Ti2NbMo3 [Amm2] was studied in PET-OMat-S (machine-learned potential) (remark: without LO-TO splitting), where its highest optical phonon frequency at Γ equals 267 cm-1.

Within DFT (PBEsol), tetragonal Pt<sub>4</sub>AuCu [P4/mmm, No. 123] (remark: without LO-TO splitting) is found to have a highest optical phonon frequency at Γ of 233 cm-1.

Within DFT (PBEsol), In3Al2N2P3 [Imm2] (remark: without LO-TO splitting) is found to have a highest optical phonon frequency at Γ of 500 cm-1.

Within rVV10, orthorhombic LaTe<sub>2</sub>S [Cmcm, No. 63] (remark: without LO-TO splitting) is found to have a highest optical phonon frequency at Γ of 243 cm-1.

CoMnS3 [P21/m] was studied in DFT (PBEsol) (remark: without LO-TO splitting), where its highest optical phonon frequency at Γ equals 395 cm-1.

Within DFT (PBEsol), AuCu2NiSn2 [C2/m] (remark: without LO-TO splitting) is found to have a highest optical phonon frequency at Γ of 222 cm-1.

monoclinic YNbO<sub>4</sub> [P2/c, No. 13] was studied in DFT (PBEsol) (remark: without LO-TO splitting), where its highest optical phonon frequency at Γ equals 793 cm-1. Measurements on YNbO4 (M fergusonite (monoclinic), C2/c) find a highest zone-centre phonon of 832 cm⁻¹ (Raman-active modes only, Raman spectroscopy).

Within PET-OMat-S (machine-learned potential), monoclinic Pd<sub>2</sub>Zn<sub>3</sub>Al<sub>2</sub> [C2/m, No. 12] (remark: without LO-TO splitting) is found to have a highest optical phonon frequency at Γ of 341 cm-1.

Within DFT (PBEsol), rhombohedral ScZrN<sub>2</sub> [R-3m, No. 166] (remark: without LO-TO splitting) is found to have a highest optical phonon frequency at Γ of 582 cm-1.

Within SevenNet-0 (machine-learned potential), rhombohedral TiTaZnC [R3m, No. 160] (remark: without LO-TO splitting) is found to have a highest optical phonon frequency at Γ of 570 cm-1.

tetragonal SrCa<sub>5</sub>Mg<sub>4</sub> [P4/mmm, No. 123] was studied in SevenNet-l3i5 (machine-learned potential) (remark: without LO-TO splitting), where its highest optical phonon frequency at Γ equals 173 cm-1.

Within DFT (PBEsol), tetragonal Ca<sub>4</sub>AlSn<sub>3</sub> [I4/mcm, No. 140] (remark: without LO-TO splitting) is found to have a highest optical phonon frequency at Γ of 256 cm-1.

Within rVV10, orthorhombic HRhS<sub>2</sub> [Pmn2<sub>1</sub>, No. 31] (remark: without LO-TO splitting) is found to have a highest optical phonon frequency at Γ of 2496 cm-1.

Within DFT (PBEsol), orthorhombic Sc<sub>3</sub>CP [Cmcm, No. 63] (remark: without LO-TO splitting) is found to have a highest optical phonon frequency at Γ of 521 cm-1.

tetragonal Hf<sub>5</sub>VRu<sub>4</sub> [P4/mmm, No. 123] was studied in DFT (PBEsol) (remark: not the ground state; doubtful; without LO-TO splitting), where its highest optical phonon frequency at Γ equals 247 cm-1.

Within DFT (PBEsol), Mn2ZnC [R3m] (remark: without LO-TO splitting) is found to have a highest optical phonon frequency at Γ of 663 cm-1.

Within DFT (PBEsol), orthorhombic CaMg<sub>2</sub>Rh [Pnma, No. 62] (remark: without LO-TO splitting) is found to have a highest optical phonon frequency at Γ of 301 cm-1.

NaAcPb2S4 [I4/mmm] was studied in PET-OMat-S (machine-learned potential) (remark: without LO-TO splitting), where its highest optical phonon frequency at Γ equals 209 cm-1.

Within SevenNet-0 (machine-learned potential), rhombohedral MgCu<sub>2</sub>Zn<sub>4</sub> [R-3m, No. 166] (remark: without LO-TO splitting) is found to have a highest optical phonon frequency at Γ of 269 cm-1.

Within DFT (PBEsol), orthorhombic PdAu<sub>3</sub>In [Cmcm, No. 63] (remark: without LO-TO splitting) is found to have a highest optical phonon frequency at Γ of 161 cm-1.

Within PET-MAD-S 1.6 (machine-learned potential), cubic PtBiS [P2<sub>1</sub>3, No. 198] (remark: without LO-TO splitting) is found to have a highest optical phonon frequency at Γ of 249 cm-1.

trigonal BaYZn<sub>2</sub>Ge<sub>2</sub> [P-3m1, No. 164] was studied in DFT (PBEsol) (remark: without LO-TO splitting), where its highest optical phonon frequency at Γ equals 242 cm-1.

Within DFT (PBEsol), monoclinic MgAgCl<sub>3</sub> [P2<sub>1</sub>/m, No. 11] (remark: without LO-TO splitting) is found to have a highest optical phonon frequency at Γ of 340 cm-1.

Within PET-OMat-S (machine-learned potential), orthorhombic ZrTa<sub>5</sub>Mo<sub>6</sub> [Immm, No. 71] (remark: without LO-TO splitting) is found to have a highest optical phonon frequency at Γ of 234 cm-1.

Nb5In [P4/mmm] was studied in DFT (PBEsol) (remark: without LO-TO splitting), where its highest optical phonon frequency at Γ equals 223 cm-1.

Within PET-OMat-S (machine-learned potential), tetragonal GdPt<sub>2</sub>Ge<sub>2</sub> [P4/nmm, No. 129] (remark: without LO-TO splitting) is found to have a highest optical phonon frequency at Γ of 246 cm-1.

Within DFT (PBEsol), orthorhombic AgBiSF<sub>2</sub> [Cmcm, No. 63] (remark: without LO-TO splitting) is found to have a highest optical phonon frequency at Γ of 390 cm-1.

MoNi2 [I4/mmm] was studied in DFT (PBEsol) (remark: without LO-TO splitting), where its highest optical phonon frequency at Γ equals 271 cm-1.

rhombohedral Mg<sub>2</sub>Cd<sub>3</sub>STe<sub>4</sub> [R3m, No. 160] was studied in PET-MAD-S 1.6 (machine-learned potential) (remark: without LO-TO splitting), where its highest optical phonon frequency at Γ equals 306 cm-1.

Within DFT (PBEsol), monoclinic Au<sub>4</sub>Ag<sub>3</sub>Sn<sub>2</sub> [C2/m, No. 12] (remark: without LO-TO splitting) is found to have a highest optical phonon frequency at Γ of 143 cm-1.

Within MACE-MPA-0 (machine-learned potential), hexagonal Mn<sub>2</sub>IrN [P-6m2, No. 187] (remark: without LO-TO splitting) is found to have a highest optical phonon frequency at Γ of 445 cm-1.

tetragonal La<sub>2</sub>AsSe [I4<sub>1</sub>/amd, No. 141] was studied in PET-OMAD-S (machine-learned potential) (remark: without LO-TO splitting), where its highest optical phonon frequency at Γ equals 147 cm-1.